Calculated properties

Crystal	Space group	Method	Remark	Result
Cs2MnCl5Br	I4mm	SCAN+rVV10	doubtful	orientationally averaged effective hole mass (harmonic average) 1.811 m0
Ga2 Mg1 O6 Sn1	P-3m1, no. 164	r2SCAN+D3(BJ)	doubtful: two programs disagree under rVV10	orientationally averaged effective hole mass (harmonic average) 1.318 m0
CsRbH2Br4	I422	GGA-PBEsol	doubtful	orientationally averaged effective hole mass (harmonic average) 1.071 m0
Cd2 O6 P1 Y1	R-3, no. 148	MGGAC	-	orientationally averaged effective hole mass (harmonic average) 3.237 m0
Ba1 H2 Pd1	R-3m, no. 166	GGA-PBEsol	-	orientationally averaged effective hole mass (harmonic average) 0.386 m0; GH 7.43 GPa; VRH-averaged elastic modulus E 20.63 GPa; single-crystal elastic constant C11 61.78 GPa; single-crystal elastic constant C12 30.62 GPa
Cs2 F5 Rh1	P4/mmm, no. 123	HSE	doubtful	orientationally averaged effective hole mass (harmonic average) 6.897 m0
HfTiSnS6	R3	vdW-DF2	doubtful: the gap is so narrow that the bands may be inverted	orientationally averaged effective hole mass (harmonic average) 0.976 m0
Cs3 In2 O6 Tl1	C2/m, no. 12	TM	doubtful	orientationally averaged effective hole mass (harmonic average) 1.754 m0
Ag1 Al3 Cu2 S6	C2, no. 5	GGA-PBEsol	-	orientationally averaged effective hole mass (harmonic average) 0.551 m0; GH 29.31 GPa; VRH-averaged elastic modulus E 78.99 GPa; maximum phonon frequency at Γ (simulation cell) 444.9 cm-1; mixing energy relative to CuAlS₂ and AgAlS₂ in the P-4m2 structure 8.517 meV/atom; polycrystalline Poisson's ratio ν (Hill average) 0.348
W2SeS2Te	Cm	rVV10	-	orientationally averaged effective hole mass (harmonic average) 1.873 m0; GH 32.93 GPa; VRH-averaged elastic modulus E 81.08 GPa; maximum phonon frequency at Γ (simulation cell) 391.3 cm-1; mixing energy relative to W₂S₃Te and W₂Se₃Te in the Imm2 structure 4.918 meV/atom; polycrystalline Poisson's ratio ν (Hill average) 0.231
Cd2 Hg1 Te4 Zn1	Pm, no. 6	GGA-PBEsol	-	orientationally averaged effective hole mass (harmonic average) 0.094 m0; GH 15.42 GPa; VRH-averaged elastic modulus E 41.31 GPa; maximum phonon frequency at Γ (simulation cell) 172.9 cm-1; mixing energy relative to CdHgTe₂ and CdZnTe₂ in the Pmc21 structure 5.781 meV/atom; polycrystalline Poisson's ratio ν (Hill average) 0.339
Cs2 O6 Te1 Ti1	Fm-3m, no. 225	LDA	-	orientationally averaged effective hole mass (harmonic average) 1.314 m0